LaGa3 [C2/m], (100) surface, 10.9 Å film by HSE06 hybrid DFT → work function 3.67 eV
RhPt₂B [Pmmn], (100) slab, 6.9 Å thin film by HSE12s → work function 4.88 eV